| Compound | Space group | Functional | Energy of formation [eV per atom] |
|---|---|---|---|
| TiCl4 | P2/c, no. 13 | LDA | -1.95 |